First-principles data

1. Cu₂Ni (Fm-3m), (3 1 1) surface, 11.4 Å slab: PBEsol surface energy σ 1.81 J/m2
2. Nb₂TaNaK₂O₉ (Pm): revTPSS (remark: doubtful: it includes the strain energy of another functional's geometry) mixing energy relative to K₃TaNb₂O₉ and Na₃TaNb₂O₉ in the Amm2 structure 0.739 meV atom⁻¹
3. GaLiHf (P-6m2), (11-20) surface, 11.0 Å slab: PBEsol work function φ 3.69 eV
4. AlIn₂As₃ (P3m1), (11-20) surface, 6.4 Å slab: PBE valence band maximum below the vacuum level 5.09 eV
5. Zr₄CN₃ (P2/m), nitrogen-site selenium (site 1 of 3), 1 of 12 replaced: r2SCAN lattice parameter along the a axis 5.622 Å, cell parameter along the b axis 3.248 Å, lattice parameter c 5.634 Å, average bond length at the dopant site (6 nearest neighbors) 2.544 Å, volume change per atom 4.336 %
6. PtIr₃ (P6₃/mmc), (0001) surface, 9.0 Å slab: PBEsol mean nearest-neighbour distance 2.699 Å, film thickness t from the outermost nuclear positions 6.744 Å, shortest interatomic contact 2.686 Å
7. Y2Sc2AlPN4 (Imm2), (010) surface, 4.5 Å film: PBEsol valence band maximum below the vacuum level 2.77 eV
8. NbScSi₂ (Pmn2₁), (1 0 0) surface, 7.4 Å slab: PBE work function φ 3.84 eV
9. Sn₄SSe₇ (Pm), neutral sulfur-on-selenium antisite (site 2 of 7), pure-element reservoirs, 24-atom supercell: PBE+D3(BJ) formation energy -0.25 eV
10. NiSi2 (Fm-3m), (110) surface, 9.6 Å film: revPBE work function φ 4.56 eV [lab value: NiSi2 (Fm-3m): work function 5.03 eV]
11. Al₈NiCuMo₂ (P4/mmm), neutral copper-on-molybdenum antisite (next to 8 Al and 2 Cu), pure-element reservoirs, 24-atom supercell: AM05 (remark: doubtful: it includes the strain energy of another functional's geometry) formation energy 1.91 eV
12. WMoSe₄ (P-3m1), tungsten-site vanadium, 1 of 6 replaced: PBE+D3(BJ) substitutional energy -0.26 eV
13. WGeSi (Amm2), germanium-site gallium (next to 5 Ge and 5 W), 1 of 8 replaced: PBEsol electronic density of states near the Fermi level (within about 0.4 eV) 0.222 states/eV per atom
14. Hf₅C₂N₃ (C2/m), nitrogen-site sulfur (site 2 of 2), 1 of 9 replaced: r2SCAN substitutional energy 1.96 eV
15. Ge₃SSeTe (P3m1), (11-20) surface, 4.0 Å slab: HSE06 electron affinity 3.64 eV
16. Al₃GaIn₂P₃N₃ (Cm): PBE mean atomic volume 16.8 A^3/atom